First-principles data

We ran r2SCAN on Cd6 Hg1 S4 Se3 (R3m) and found that its lattice constant a is 4.238 Å and its lattice constant c is 72.70 Å. We ran r2SCAN on the (100) surface of Mg1 Pt2 Sc2 (P4/mbm) (t$_{film}$ = 14.9 Å) (remark: doubtful) and found that its density of states within about 0.2 eV of the Fermi level is 0.775 states/eV per atom. When Au2SnBi (P-6m2) is calculated with PET-OMAD-S (machine-learned potential), the bulk modulus is 84 GPa. When Ag1 Zr3 (Pm$\bar{3}$n) is calculated with HSE12s, the density of states within about 0.4 eV of the Fermi level is 0.895 states/eV per atom.